Calculated properties

compound, symmetry, system, method, result, experiment
Au₂PdIn, P3m1, -, SevenNet-l3i5 (machine-learned potential), lowest zone-centre optic mode frequency (negative when imaginary) 51.05 1/cm, -
1T-HfS2, P-3m1, +2.25% shear strain between [1-100] and [0001], PBE+D3(BJ), lowest zone-centre optic mode frequency (negative when imaginary) 150.8 1/cm; direction-averaged optical dielectric constant 9.039; long-wavelength index of refraction (isotropic average) 3.006, "unstrained HfS2 (P-3m1): electronic permittivity 6.2 (in the basal plane, infrared reflectivity), refractive index 2.49"
BaHF, F-43m, -, PET-OMat-S (machine-learned potential), lowest zone-centre optic mode frequency (negative when imaginary) 174.3 1/cm, -
SnSi₃, R3m, +0.5% uniaxial strain along [11-20], AM05, lowest zone-centre optic mode frequency (negative when imaginary) 75.29 1/cm, -
antiperovskite Cr₃GaN, -, -3.6% biaxial strain in the (001) plane, PBE, lowest zone-centre optic mode frequency (negative when imaginary) 69.84 1/cm, -
PdBi, P63/mmc, -, PBEsol, lowest zone-centre optic mode frequency (negative when imaginary) 91.59 1/cm, -
InGa₅As₃Sb₃, P3m1, -, PET-OMat-S+D3(BJ) (machine-learned potential), lowest zone-centre optic mode frequency (negative when imaginary) 28.00 1/cm, -
GaAlSb₂, R3m, -2.25% uniaxial strain along [0001], LDA, lowest zone-centre optic mode frequency (negative when imaginary) 43.63 1/cm, -
Ga₂Al₂As₃Sb, Pm, -, LDA, lowest zone-centre optic mode frequency (negative when imaginary) 56.85 1/cm, -
CdHgS2, P3m1, +2% uniaxial strain along [0001], PET-MAD-S 1.6 (machine-learned potential), lowest zone-centre optic mode frequency (negative when imaginary) 32.09 1/cm, -
titanium orthosilicate, F4̄3m, -, MACE-MPA-0 (machine-learned potential), lowest zone-centre optic mode frequency (negative when imaginary) -57.98 1/cm, -
mercuric telluride, P6₄22, -, Stillinger-Weber (force field), lowest zone-centre optic mode frequency (negative when imaginary) 15.11 1/cm, -